## F-decorated Si dangling-bond defect (two Si-Si back bonds, one Si-O back bond) close to the Si(001)-HfSiO4 interface, 0.6 Å from the bottom HfSiO4/Si(001) interface (interface 2), on the Si side
r2SCAN results
remark: one site in one model; the site was built around H, so may be tight; a lower structure may be missing; not checked against measurements
defect binding energy (positive if binding is favorable) relative to F_i placed 8.0 Å inside the Si, with the Fermi energy at the VBM of Si: 2.86 eV
BE vs. interstitial F at depth 8.0 Å in Si (E_F at Si midgap, positive = bound): 3.33 eV
E_b (relative to F_i at 8.0 Å depth in Si, E_F = E_C of Si, positive if bound): 3.37 eV